Computed values

According to HSE, Re on Al's site in YAl3N4 [Cm] (an ordered alloy, on the 2a site with 4 N neighbours at a mean 1.96 Å) (remark: a charge may not be stable) has a lowest thermodynamically stable charge state of -2 e.
At the rev-vdW-DF2 level, inward diffusive transport of C at the mixed Al–Ru termination of RuAl(110) (C coverage 1.3 atoms/nm², from the most stable surface site to the most stable subsurface site up to 2.15 Å deep) (remark: not checked against measurements) shows an overall energy barrier without zero-point correction of 1.15 eV, a barrier zero-point correction ΔZPE of 0 eV and a rate prefactor ν at 300 °C of 3.1e+12 s⁻¹.
At the ωB97M-V//r2SCAN+rVV10 level, the reaction O-H* + O-GaMe2* → (O)2GaMe* + CH4 (later ligand exchange; following O-H* + GaMe3 → O-GaMe2* + CH4; the grafted Ga is bonded to one O and one OH of the surface) on hydroxyl-covered α-Al<sub>2</sub>O<sub>3</sub>(0001) surface bearing 15.3 bridging OH groups nm⁻² (A = 1.37 nm² per surface cell) (remark: not checked against measurements) shows a reaction energy to separated products at the most favorable site found of -0.81 eV.
According to DD-RSH-CAM, Mo on Hf's site in 1T-HfS2 [P-3m1] has a lowest thermodynamically stable charge state of -1 e.
At the r²SCAN level, the complex formed by a B atom occupying a Si lattice site and a B atom occupying a C lattice site in 4H-carborundum (4H polytype, charge -1, Cs symmetry, local vibrational mode: the only one, mainly a stretch of C-B, in a phonon gap) (remark: its lab check passed, but had no case like this) shows a harmonic wavenumber shift on replacing ¹²C with ¹³C at a neighboring site 1.70 Å from the defect B atom of -14.6 1/cm.
At the LDA on r2SCAN+rVV10 geometries level, a shorted Hf<sub>0.5</sub>Zr<sub>0.5</sub>O<sub>2</sub>-based FeCAP (Pca21 phase, (111) orientation) with Pt(111) electrodes (6 cation planes thick, ordered alloy, fcc Pt strained to fit the film, abrupt single-domain model, polarization counted from cubic fluorite, with 1 O removed for each outermost cation at its top interface, polarized away from the top interface) (remark: not checked against measurements) shows an electric field in the film perpendicular to the interfaces (positive in the polarisation direction) of 4.5 MV/cm.
At the r2SCAN+rVV10 level, the band of the symmetric Rh-F stretch of F bonded to three Rh (one mode per cell) at the reacting site before the step F* + H* → HF (earlier: HF dissociates at a bond to H) on bare (111)-oriented Rh (in-plane cell area of 1.0 nm²) (remark: not checked against measurements) shows an infrared intensity per cell for polarization perpendicular to the surface of 7.4 km/mol.
At the HSE06 ΔSCF level, an N atom (bonded to 4 Ga at 1.93 to 1.97 Å; 3.2 Å from the defect's centre; 6.1 Å into the GaN from the interface at the N face (000-1) of GaN) at an N vacancy (charge +1; 6.2 Å into the GaN from the interface at the N face (000-1) of GaN) in a stack of Al<sub>0.25</sub>Ga<sub>0.75</sub>N coherently grown on (0001)-oriented GaN (remark: atoms' shifts narrowly missed their lab check; one small model of the interface; the alloy is an ordered stand-in) shows a ΔE<sub>B</sub>(N 1s) relative to the same atom in the defect-free system of 0.41 eV.
At the r²SCAN level, a substitutional Mg on the site of a threefold Al with three N neighbours, near an interface of Si<sub>3</sub>N<sub>4</sub> on polar Al<sub>0.25</sub>Ga<sub>0.75</sub>N (depth 0.7 Å in Al<sub>0.25</sub>Ga<sub>0.75</sub>N from interface 1 between metal-polar (0001) Al<sub>0.25</sub>Ga<sub>0.75</sub>N and Si<sub>3</sub>N<sub>4</sub>) (remark: one site in one model; not checked against measurements) shows a passivation reaction energy (negative if exothermic) exchanging atoms with hcp Mg and fcc Al (Fermi level at mid-gap of Al0.25Ga0.75N) of 0.57 eV.
At the ωB97M-V//ωB97X-D3(BJ) level, the pre-reaction complex of the gas-phase protolysis HfFI<sub>3</sub> + HF → HfF<sub>2</sub>I<sub>2</sub> + HI (S = 0) (remark: not checked against measurements) shows an enthalpy at 298 K with respect to the infinitely separated reactants of -31.4 kJ mol⁻¹.
At the r2SCAN+rVV10 level, an N atom (bonded to 2 C and Si, and to Al of the surface) of intact adsorbed SiH3(NMe2) on pristine AlN (10-10) facet (coverage 1.08 × 10¹⁴ cm⁻²) (remark: at best metastable, as a reacted form is lower) shows a N–C bond length of 1.49 Å, a N–Si bond length of 1.99 Å, a N–Al bond length to the surface of 2.13 Å and a vertical distance above the highest heavy atom of the adsorbate-free surface of 1.9 Å.
According to DD-PBE0 on HSE06 geometries, the complex formed by a Zr atom occupying a Hf lattice site and a Ti atom occupying a Hf lattice site in polar orthorhombic hafnium(IV) oxide [Pca2<sub>1</sub>] (charge -1, spin 1/2, about C1 symmetry, nucleus: Ti with 7 O at 2.03 to 2.39 Å, part of the defect and with the most spin) (remark: transition-metal guests' couplings missed their lab check; the electron may be partly the host's own; the orbital term is left out, and may be large) has a dipolar hyperfine constant T for ⁴⁷Ti (A∥ = a<sub>iso</sub> + 2T) of 17.6 MHz.
According to r²SCAN, Bi dissolved in moly disilicide (MoSi<sub>2</sub>) [I4/mmm] (chemical-potential range limited by precipitation of the pure elements or by vacancies forming spontaneously, without other compounds as competing phases) (remark: this method missed its lab check; may not be converged with the cell's size; this route is in doubt) has an activation energy for Si-vacancy-mediated diffusion at equilibrium under Mo-rich conditions, referenced to the most stable site of 1.53 eV and an equilibrium E<sub>a</sub> for Si-vacancy-assisted diffusion from the ground-state site, Si-rich of 2.24 eV.
According to r2SCAN+rVV10, SiMe3Cl adsorbed on fluorinated anatase TiO2(001), with 4.7 terminal F per nm² (intact molecule, surface coverage 0.78 nm^-2) (remark: the real surface's reconstruction is left out; at best metastable, as a reacted form is lower in r2SCAN+rVV10) has a slab deformation energy of 0.52 eV, a deformation energy of the adsorbate of 0.05 eV, an adsorbate-surface interaction energy E<sub>int</sub> at the adsorbed geometry of -1.13 eV and a non-local van der Waals contribution to the adsorption energy of -0.41 eV.
According to r²SCAN, an In atom (bonded to 5 O; 2.65 Å from the defect) at interstitial H (charge +1; as a hydroxyl; nearest metals Ga at 2.4 Å, Ga at 2.5 Å, In at 2.7 Å, Ga at 2.9 Å and Ga at 3.0 Å) in amorphous In-Ga-Zn-O (In:Ga:Zn = 2:3:1) (remark: not checked against measurements; a learned potential made the glass; without the cell's charged background, about 0.2 eV higher per unit of positive charge; with the core hole its sign may differ) has an initial-state contribution to the In 1s binding energy shift from the average over In atoms in the defect-free film of 0.40 eV and a change in the atom's initial-state In 1s binding energy on introducing the defect of 0.12 eV.
At the RPBE//rev-vdW-DF2 level, the reaction ScCp3* + H* → ScCp2* + CpH* on Sc/Si-terminated ScSi(010) (axes c < a < b) (remark: an adsorbate's ring lies on the surface, and has nearly left its metal; the barrier may be far too high, as the path may not begin at the reactant's lowest pose; only an estimate, as no saddle converged) shows a ΔE‡ from the separately adsorbed reactants of 1.01 eV.
According to r2SCAN on r2SCAN+rVV10 geometries, one Ar atom in InGaZnO<sub>4</sub> glass (at the bottleneck of one simulation cell, centered 0.75 Å from the nearest atom of the unperturbed glass, shortest guest–host contact Ar···In 2.70 Å) (remark: not checked against measurements; a learned potential made the glass; bonds of the glass change; the gas only turns or shifts at the saddle; a lower path may be missing) has an energy barrier for permeation from the gas phase to the highest saddle point on the most favourable path through the glass of 4.71 eV and a migration barrier from the lowest-energy site to the highest saddle point on the most favorable path through the glass of 2.77 eV.
At the r2SCAN+rVV10 level, the etch step (*Si)3Si(CH3) + HF(g) + HF(g) → (*Si)3SiF + CH4(g) + HF(g) (HF replacing CH3, with a second HF as the proton's relay) on CH<sub>3</sub>-functionalized silicon (111) with a single Si-CH<sub>3</sub> bond at each outermost atom (simulation cell of 1.15 nm²) (remark: its k-points omit Γ, so the gap may be too wide) shows a slab valence band maximum (VBM) including surface states, relative to vacuum, before reaction of -4.10 eV, a position of the slab's lowest empty level prior to reaction, with the vacuum level set to zero of -2.71 eV and a highest occupied eigenvalue of the reacted slab, referenced to the vacuum level, with no gas-phase products present of -4.30 eV.
According to GGA-PBEsol, the band of the Hf-O stretch of OH bonded to Hf (the higher in wavenumber of 2 such; one mode per cell) at the reacting site after the step O-H* + O-Hf(OH)3* → (O)2Hf(OH)2* + H2O (earlier: HfCl4 binds at O-H and loses Cl as HCl, then H2O replaces the grafted group's Cl with OH, releasing HCl (three times)) on SiO<sub>2</sub> (amorphous, surface OH: 4.1 nm⁻²) (in-plane cell area of 1.5 nm²) (remark: not checked against measurements; one small patch, and a learned potential made the glass; the product may have lower forms; rough, from few k-points) has a per-cell infrared absorption intensity summed over x and y in the surface plane of 6.3 km/mol.
At the ωB97M-V/C-PCM//B3LYP-D4 level, the aqueous cleavage of the Si-N bond of Si(NH2)(OH)2-NH2 (a cluster model of silicon nitride) by OH⁻ with N(CH3)4⁺ (3 further explicit waters, etchant at 1 mol/L, its parts already together, associative path) (remark: this method missed its lab check; in ωB97M-V/SMD it lies below a neighboring minimum, so is no barrier from that side) shows a ΔG‡ for Si-N cleavage with H transfer via TS3 measured from the separated reactants at 25 °C of 0.7 kJ mol⁻¹.
At the r2SCAN-D4/SMD//B3LYP-D4 level, the aqueous cleavage of the Zr-O bond of Zr(OSiH3)2(OH)-OSiH3 (a cluster model of a silicate of Zr) by OH⁻ (3 further explicit waters, etchant at 1 mol/L, hydrolysis) (remark: this method missed its lab check; the vibrations don't confirm a saddle; the metal has fewer neighbors than in many solids, so may react far more easily than its film; the metal may hold too few waters; ωB97M-V's barriers on metals are below measured ones; forms with a further bridge, which can be much lower, were left out) shows a free energy of activation ΔG<sub>act</sub> (25 °C, max. rise from reactants or any prior minimum) of 51.6 kJ mol⁻¹ and a log10 of the Eyring rate constant per bond (s⁻¹) at 25 °C and 1 M etchant of 3.8.
At the RPBE on r2SCAN geometries level, vanadium in place of an tantalum atom in amorphous Ni<sub>50</sub>Ta<sub>50</sub> (unweighted average over sites) (remark: not checked against measurements; a learned potential made the glass; only 2 sites gave a value) shows an energy of substitution with V and Ta chemical potentials taken from the bulk elements of -0.04 eV.
At the HSE06 on r2SCAN geometries level, S on Ge's site at the Lomer edge dislocation in Ge [Fd-3m] (Burgers vector 1/2⟨110⟩, line along ⟨110⟩, glide plane (001), core structure: 5/7 ring, one defect per 16.1 Å of line) (remark: the same calculation in r2SCAN missed its lab check in Si; may be much too strong, as the cell's other dislocations add to the shear; an electronic state is unsure; the crystal between the cell's cores is strongly sheared) shows a defect–dislocation interaction energy at defect charge q = +2, with attraction counted as positive of 1.08 eV and a defect–dislocation interaction energy at defect charge q = 0, with attraction counted as positive of 1.41 eV.
At the HSE06-D3(BJ)//r2SCAN+rVV10 level, the reaction CH3* + H* → CH4(g) (recombinative desorption) at two bonded surface atoms (Ga-CH3 and Sb-H) on otherwise clean GaSb(110) (1.58 nm² cell) (remark: not checked against measurements) shows a ΔE<sub>rxn</sub> (separated products) of -0.28 eV, a reaction energy, final state = products on the surface before desorption of -0.51 eV and a desorption energy of the gaseous product of 0.23 eV.